Computed values

Compound; Symmetry; Method; Calculated E_g [eV]
K3Sn5Cl3F10; Cmcm, #63; hybrid DFT (HSE06); 3.99
La6BO6N3; Cmcm, #63; hybrid DFT (HSE06); 2.02
Ga2I3; P21/c, #14; hybrid DFT (HSE06); 3.00
AcAlSeO6; P312, #149; DFT (r2SCAN); 3.35